Task: estimate the RPBE at r2SCAN's lattice result for F_O in ordered Hf0.5Zr0.5O2 (Pc) (polar orthorhombic phase, Hf and Zr in alternate (001) planes, charge -1, at a 3-fold site of O, C1 symmetry).
Answer: mean separation of the defect's fluorine atom from 2 neighbouring zirconium atoms 2.224 Å